First-principles data

A Zn atom (bonded to 5 O at 1.91 to 2.45 Å) in non-crystalline Ga-Zn oxide of metal composition Ga:Zn = 5:1 (quenched, defect-free, sample ID 3) was studied in HSE06 on r2SCAN geometries (remark: such values missed their lab check; a learned potential made the glass), where its quadrupole coupling C_Q of ⁶⁷Zn equals 19.0 MHz.
An O atom (bonded to 3 In and 1 Ga; 3.50 Å from the defect) at an O vacancy (charge +2; the missing O was bonded to 2 In and 1 Ga; nearest metals Ga at 2.3 Å, In at 2.5 Å, In at 2.5 Å, Ga at 2.6 Å and In at 2.9 Å) in non-crystalline In-Ga oxide of metal composition In:Ga = 3:1 was studied in HSE06 on r2SCAN geometries (remark: such values missed their lab check; a learned potential made the glass), where its quadrupole coupling C_Q of ¹⁷O equals 5.26 MHz.